Computed values

Cs2AgPbBr3Cl3 in Fmm2 was studied in SevenNet-0 (machine-learned potential) (remark: doubtful: the cell and its end members may not have kept one structure), where its formation energy referenced to the I4/m phases of Cs2AgPbCl6 and Cs2AgPbBr6 equals 1.380 meV per atom. Within r2SCAN+rVV10, Mg2LaZn4 in I4/mmm is found to have a mean density of states in a window of roughly ±0.4 eV centred on E_F of 0.422 states/eV per atom. Within r2SCAN+rVV10, a neutral missing platinum atom (site 1 of 2) in Ba8Pt3Pd2 in C2/m (vs. pure elements, 26 atoms/cell) is found to have an E_form of 1.21 eV. Within GGA-PBEsol, a (001)-oriented V4Rh surface in C2/m (t_film = 10.5 Å) is found to have a work function of 3.89 eV. Pt3S4Te2 in C2/m was studied in GGA-PBEsol, where its Debye temperature derived from elastic moduli equals 229.2 K. A slab cut parallel to the (10-10) plane of ScRuIn (≈11-Å-thick layer, indices in the ordered crystal's lattice basis) was studied in r²SCAN, where its work function equals 4.27 eV. Within HSE12, a (100)-oriented Eu2CN2Cl2 surface in C2/m (t_film = 4.7 Å) is found to have a maximum local spin moment of 6.825 Bohr magnetons. V substituting for Mo in Ta3Mo2 in I4/mmm (1 in 10) was studied in GGA-PBEsol, where its mean density of states in a window of roughly ±0.4 eV centred on E_F equals 0.937 states/eV per atom.